| compound | space group | case | theory | remark | result |
|---|---|---|---|---|---|
| HfO8Ti2V | Cmm2 | +0.5% equibiaxial strain in (100) | DFT (PBEsol) | doubtful | spin polarisation near the Fermi level 93.41 % |
| Ba2BiO6V | P4/mmm | - | DFT (PBE) | doubtful | spin polarisation near the Fermi level 52.93 %; maximum local spin moment 0.694 μ_B |
| CoFe4 | Fmmm | - | DFT (PBEsol) | - | spin polarisation near the Fermi level 7.77 %; maximum local spin moment 2.377 μ_B |
| L12 Ni3Pt | - | - | DFT (PBE) | - | spin polarisation near the Fermi level -70.59 %; maximum local spin moment 0.729 μ_B; free-carrier plasma energy averaged over all directions 6.428 eV; bulk resistivity × MFP, directional mean 4.950 10⁻¹⁶ Ω m² |